Calculated properties

Within r2SCAN+rVV10, C10H21ClN2O [P21, #4] is found to have an average QTAIM charge of C of 0.24 e, an average QTAIM charge of H of 0.10 e, an average QTAIM charge of O of -1.23 e, an average QTAIM charge of N of -1.20 e and an average QTAIM charge of Cl of -0.78 e.
AuCu2Pd9 [P4/mmm, #123] was studied in r²SCAN, where its average QTAIM charge of Pd equals -0.05 e, its average QTAIM charge of Cu equals 0.32 e and its average QTAIM charge of Au equals -0.15 e.
Within r2SCAN+rVV10, Ba4SbAsO [Cmcm] is found to have an average QTAIM charge of Ba of 1.33 e, an average QTAIM charge of Sb of -1.90 e, an average QTAIM charge of As of -1.92 e and an average QTAIM charge of O of -1.48 e.
Within r²SCAN, Zn3Ir2 [C2/m, #12] is found to have an average QTAIM charge of Ir of -0.70 e and an average QTAIM charge of Zn of 0.47 e.
Within r²SCAN, K2Pd(SO4)2 [P-1] is found to have an average QTAIM charge of K of 0.90 e, an average QTAIM charge of Pd of 1.01 e, an average QTAIM charge of S of 4.04 e and an average QTAIM charge of O of -1.36 e.
LaTiP2O8 [C2, #5] was studied in r2SCAN+U, where its average QTAIM charge of La equals 2.33 e, its average QTAIM charge of Ti equals 2.15 e, its average QTAIM charge of P equals 3.89 e and its average QTAIM charge of O equals -1.53 e.
Ni3Co4V2 [C2/m, #12] was studied in r²SCAN, where its average QTAIM charge of V equals 1.08 e, its average QTAIM charge of Co equals -0.23 e and its average QTAIM charge of Ni equals -0.41 e.
Ta3H2 [C2/m, #12] was studied in r²SCAN, where its average QTAIM charge of Ta equals 0.49 e and its average QTAIM charge of H equals -0.74 e.
Within r2SCAN+rVV10, C15H12O5 [P-1, #2] is found to have an average QTAIM charge of C of 0.31 e, an average QTAIM charge of H of 0.11 e and an average QTAIM charge of O of -1.19 e.
Within r²SCAN, Sn2ZnPtBa [P4/nmm, #129] is found to have an average QTAIM charge of Ba of 1.27 e, an average QTAIM charge of Pt of -1.35 e, an average QTAIM charge of Zn of -0.09 e and an average QTAIM charge of Sn of 0.08 e.
Within r2SCAN+rVV10, BiSnIn2 [P4mm, #99] is found to have an average QTAIM charge of In of 0.05 e, an average QTAIM charge of Sn of -0.02 e and an average QTAIM charge of Bi of -0.09 e.
Within r²SCAN, Li4PdCd [Cmcm] is found to have an average QTAIM charge of Li of 0.84 e, an average QTAIM charge of Pd of -2.04 e and an average QTAIM charge of Cd of -1.33 e.
Within r²SCAN, Pt2PdMg8 [Immm, #71] is found to have an average QTAIM charge of Mg of 1.48 e, an average QTAIM charge of Pd of -3.89 e and an average QTAIM charge of Pt of -3.99 e.
AuSeO4 [P-1] was studied in r2SCAN+rVV10, where its average QTAIM charge of Au equals 0.99 e, its average QTAIM charge of Se equals 2.86 e and its average QTAIM charge of O equals -0.96 e.
La5Se5S2 [C2/m, #12] was studied in r2SCAN+rVV10, where its average QTAIM charge of La equals 1.82 e, its average QTAIM charge of Se equals -1.30 e and its average QTAIM charge of S equals -1.31 e.
SnLa3Sb2 [Immm, #71] was studied in r2SCAN+rVV10, where its average QTAIM charge of La equals 1.52 e, its average QTAIM charge of Sn equals -1.44 e and its average QTAIM charge of Sb equals -1.57 e.